compound	functional	remark	result
amorphous Sn47In44W9 oxide	r2SCAN+rVV10	a learned potential made the glass	density (d) 6.734 g/cm^3; E 109 GPa; ⟨CN_cation⟩ 5.68; average nearest-neighbor bond length 2.088 Å; formation energy E_f -1.82 eV/atom
amorphous Sn70In18Al6Ga6 oxide	r²SCAN	a learned potential made the glass	low-frequency dielectric constant 14.1
amorphous GeAsTeSe (atomic ratio Ge:As:Te:Se = 39:23:7:31)	r2SCAN with HSE06's shift	a learned potential made the glass	refractive index (1550 nm) 3.865
amorphous Si16.7Al10.9P6.5O65.9	r2SCAN with HSE06's shift	a learned potential made the glass	computed optical band gap (Tauc) 6.97 eV; refractive index (633 nm) 1.497
amorphous Ge20Te45Se35	r²SCAN	a learned potential made the glass	low-frequency dielectric constant 17.7
amorphous FeCoB (atomic ratio Fe:Co:B = 41:34:25)	r²SCAN	a learned potential made the glass	density (d) 7.656 g/cm^3; average coordination number Z 12.1; average nearest-neighbor bond length 2.416 Å; formation energy E_f -0.0116 eV/atom
amorphous Ge17.3Zr10Hf6O66.7	r²SCAN	a learned potential made the glass	low-frequency dielectric constant 13.7
amorphous SnSbTe (atomic ratio Sn:Sb:Te = 5:20:75)	r2SCAN with HSE06's shift	a learned potential made the glass; this method failed a lab check: Tauc gap, between like materials	computed optical band gap (Tauc) 0.293 eV
amorphous AsSeS (atomic ratio As:Se:S = 6:67:27)	r²SCAN	a learned potential made the glass	low-frequency dielectric constant 7.73
amorphous Si37.1O40.3N22.6	r²SCAN	a learned potential made the glass	energy of formation -2.13 eV/atom
amorphous SbTeS (atomic ratio Sb:Te:S = 49:32:19)	r2SCAN with HSE06's shift	a learned potential made the glass	refractive index (1550 nm) 4.748
amorphous GeSiS (atomic ratio Ge:Si:S = 13:20:67)	a learned potential	-	mass per unit volume 1.841 g/cm^3; total atomic number density 30.34 atoms/nm³; MCN 2.678